Simulation summary

Experimentally, unstrained BeO (P63mc) has a band gap of 10.59 eV (ground-state structure, not zinc-blende; at Γ). Within DFT (r2SCAN), BeO (P42/mnm) (+1.5% uniaxial strain along [100]) is found to have a calculated smallest direct gap of 8.056 eV.